DFT results

Formula & Symmetry & Method & Volume [Å³ per atom] \\
\hline
Dy2 Eu1 S4 & Pnma & r2SCAN & 24.0 \\
Hf2 Si1 & P6₃/mmc & r2SCAN & 18.2 \\
ordered Hf₀.₂₅Ti₀.₇₅Mn & P4/mmm & r2SCAN & 15.6 \\
Co10 Hf1 La1 & Pmmm & r2SCAN & 13.7 \\
Co1 Ge3 Zr1 & Cmmm & r2SCAN & 16.5 \\
Co1 Mo4 Ta5 & P4/mmm & r2SCAN & 16.2 \\
Cd1 O6 Pa1 Pu1 & P4₂nm & r2SCAN & 14.9 \\
C1 Li3 Ni1 O7 P1 & P2₁/m & r2SCAN+U & 9.9 \\